Calculated properties

Formula, System, Theory, Result
pre-reaction complex of the gas-phase protonolysis VOCl3 + HN(CH3)2 → VO(N(CH3)2)Cl2 + HCl, singlet, ωB97X-D3(BJ), entropy change from the isolated reactants at 298 K and 1 bar -171.9 J/(mol K); q_Hirshfeld (first reactant fragment) -0.28 e
the reactant complex of the gas-phase protolysis Mo(NH2)3Cl2 + NH3 → Mo(NH2)4Cl + HCl, doublet, ωB97X-D3(BJ), entropy change from the isolated reactants at 298 K and 1 bar -138.7 J/(mol K); q_Hirshfeld (first reactant fragment) -0.18 e; fragment spin population of reactant 1 1.00